{"compound": "Ca2HgBr6", "space_group": "C2/m", "system": "sheet, 4 layers", "method": "HSE12s+SOC", "calculated energy band gap [eV]": 3.2}
{"compound": "La4Pt2Pd6Al7Ni", "space_group": "Amm2, No. 38", "system": "middle pair", "method": "HSE06", "remark": "doubtful: it includes the strain energy of another functional's geometry", "pair interaction energy E_int (negative values indicate attraction) [eV]": -0.087}